Computed values

orthorhombic Ta₂Mo₃Co₃ (space group Amm2), at 9 GPa by optB88-vdW => calculated band gap 0.00 eV
monoclinic GeSi₂O₆ (space group C2) by GW (G0W0 from PBE) => calculated band gap 7.87 eV